Sr2Pb2MnFeTaWO12 [Cc, #9] | r2SCAN | maximum altermagnetic splitting ΔE_max: 0.30 eV | average altermagnetic (AM) splitting of opposite-spin bands: 0.077 eV | altermagnetic (AM) stabilisation energy ΔE = min(E_non-AM) − min(E_AM): 19.3 meV per magnetic atom
HgSiSF6 [P-1] | r2SCAN | E_form: -2.4 eV atom⁻¹